{"formula": "clean Ge(001)-2x1 with its in-plane lattice constant changed by −3.0%", "case": "neutral Bi atom on Ge's site, surface supercell of 1.20 nm²", "xc": "r²SCAN+rVV10", "remark": "this method missed its lab check", "E_seg, 9th → 2nd layer (negative if favorable) [eV]": -1.03, "E_seg(9→3), inter-row site, negative = favourable [eV]": -0.50, "energy of the atom in the fourth layer between the dimer rows relative to the ninth layer [eV]": -0.44, "E(layer 4, under a dimer row) − E(layer 9) [eV]": -0.36, "E_seg(9→6), negative = favourable [eV]": -0.19}
{"formula": "H-covered Si(001)-2×1, strained by +1.5% in its plane", "case": "neutral N atom on Si's site, 2.44 nm² cell", "xc": "r²SCAN+rVV10", "remark": "this method missed its lab check; includes a rearrangement of the surface; the dopant has lost some of that site's bonds", "E_seg, 9th → 2nd layer (negative if favorable) [eV]": -0.99}